Simulation summary

27R-silicon carbide, +2% uniaxial strain along [0001]
functional: GFN1-xTB (tight binding)
E_strained − E_unstrained: 5.853 meV atom⁻¹
σ_uniaxial (tensile > 0): 8.245 GPa